When KSnAs (R3m) is calculated with PBEsol, the lowest Γ-point phonon frequency excluding acoustic modes (imaginary reported as negative) is 83.51 cm-1.

We ran r2SCAN on Co$_{2}$P$_{2}$SeS (P2$_{1}$, #4) and found that its enthalpy of formation is -0.52 eV/atom.

We ran r²SCAN+SOC on Ru$_{3}$Zn (P$\bar{6}$m2, #187) (-1% biaxial strain in the (10-10) plane) and found that its N(E) within ~0.2 eV of E$_{F}$ is 0.562 states/eV per atom and its mean magnitude of the group velocity on the Fermi surface is 5.162 10⁵ m/s.

When GaAl$_{3}$N$_{3}$P (Amm2, #38) is calculated with PBEsol, the lowest Γ-point phonon frequency excluding acoustic modes (imaginary reported as negative) is 92.70 cm-1.

We ran PET-OMAD-S (machine-learned potential) on RuSn2 (I4/mcm) (+1% biaxial strain in the (110) plane) and found that its lowest Γ-point phonon frequency excluding acoustic modes (imaginary reported as negative) is 76.00 cm-1.

When NaLi2BiCl6 (R3) (on the lattice of NaLi2BiBr6) is calculated with AM05, the calculated E$_{gap}$ is 3.94 eV.

When NiCu$_{2}$ (I4/mmm, #139) (-0.8% uniaxial strain along [110]) is calculated with optPBE-vdW, the lowest Γ-point phonon frequency excluding acoustic modes (imaginary reported as negative) is 147.1 cm-1.

We ran PBEsol on Pb$_{5}$SnTe$_{6}$ (C2/m, #12) and found that its directionally averaged hole effective mass (harmonic mean) is 0.092 m_e, its G$_{H}$ is 27.75 GPa, its modulus of elasticity (Hill average) is 69.04 GPa, its Poisson's ratio ν$_{H}$ in the Hill approximation is 0.244 and its v$_{L}$ (polycrystal) is 3.193 km/s.

We ran GFN1-xTB (tight binding) on SiSn (Fmmm, #69) (remark: doubtful: it relaxed to a cell whose proportions differ from the given one's by over 8%) and found that its V/N is 27.8 Å3/atom.

We ran r2SCAN on Cs$_{2}$Y$_{2}$S$_{3}$Te (P3m1, #156) (-4.5% biaxial strain in the (0001) plane) and found that its V/N is 29.4 Å3/atom.

When In$_{6}$PSb$_{5}$ (C222, #21) (at 0.5 GPa) is calculated with HSE06, the calculated E$_{g}$ (direct) is 0.405 eV.

We ran PBEsol on ZrCdCu (P$\bar{6}$m2, #187) and found that its enthalpy of formation is -0.10 eV/atom.

When Cd2PtAg (P4/mmm) is calculated with optB88-vdW (remark: doubtful), the mean magnitude of the group velocity on the Fermi surface is 8.616 10⁵ m/s.

When Na$_{2}$YBiO$_{4}$ (P2/m, #10) is calculated with HSE06 (remark: without LO-TO splitting), the top zone-centre optical mode is 490 cm-1.

When Ag$_{3}$Co$_{3}$SeS$_{5}$ (Cm, #8) is calculated with r2SCAN (remark: doubtful: the cell and its end members may not have kept one structure), the E$_{mix}$ (ref. AgCoS$_{2}$ and AgCoSe$_{2}$, both R$\bar{3}$m) is 6.558 meV per atom.

We ran PBEsol on Cd$_{2}$BrCl$_{5}$ (C2, #5) and found that its mean Br–neighbor distance (2 nearest neighbors) is 2.398 Å and its mean Cl–neighbor distance (2 nearest neighbors) is 2.455 Å.

We ran rev-vdW-DF2 on SrAlSi (P4/nmm, #129) and found that its N(E) within ~0.2 eV of E$_{F}$ is 0.715 states/eV per atom.

We ran HSE06 on RaAuOF (P4/nmm, #129) and found that its calculated E$_{gap}$ is 0.59 eV.

When Mg2BeS3 (Cc) (+1.5% shear strain between [010] and [001]) is calculated with r2SCAN, the E$_{strained}$ − E$_{unstrained}$ is 0.509 meV per atom and the τ$_{shear}$ is 0.554 GPa.

When V$_{4}$Mo (R$\bar{3}$m, #166) (at 8 GPa) is calculated with PET-OMAD-S (machine-learned potential), the lowest Γ-point phonon frequency excluding acoustic modes (imaginary reported as negative) is 182.0 cm-1.

We ran HSE06 on YRhP (P$\bar{6}$2m, #189) and found that its calculated E$_{gap}$ is 0.00 eV.

When YZnGa (P63mc) (at 8 GPa) is calculated with r2SCAN, the unit cell dimension a is 4.282 Å, the lattice parameter c is 6.932 Å, the mass density is 6.761 g/cm3, the average nearest-neighbour interatomic distance is 2.638 Å, the distance from yttrium to the closest atom in its first coordination shell is 2.880 Å and the longest Y–neighbour distance in the first coordination sphere is 3.466 Å.

We ran MACE-MPA-0 (machine-learned potential) on Pb$_{4}$CdSTe$_{4}$ (R$\bar{3}$m, #166) (+2% uniaxial strain along [1-100]) and found that its E$_{strained}$ − E$_{unstrained}$ is 1.508 meV per atom and its applied uniaxial stress (σ > 0 for tension) is 0.724 GPa.

We ran PET-OMAD-S (machine-learned potential) on In$_{3}$GaAl$_{2}$P$_{6}$ (Pmm2, #25) and found that its bulk modulus K is 73 GPa.